Simulation summary

At the r²SCAN level, BP (F-43m) with Ge on 6.25% of the P sites (2.7×10²¹ cm⁻³) (periodic array of neutral dopants, at the undoped r2SCAN lattice, site symmetry -43m) (remark: not checked against measurements) shows a ⟨d_NN⟩ around Ge of 2.055 Å, a displacement of the Ge atom from its ideal lattice site of 0.00 Å and a mean undoped-host bond length at the substitution site of 1.964 Å.